crystal, symmetry, method, cell volume per atom [Å³/atom]
NbMoN₂, P6̄m2, MACE-MPA-0 (machine-learned potential), 10.5